{"compound": "trigonal CuAcTeO6", "space_group": "P312", "method": "r2SCAN shifted to the HSE06 gap", "n_⊥c (λ = 589 nm)": 2.24, "refractive index n in the crystallographic c direction at λ = 589 nm": 2.06}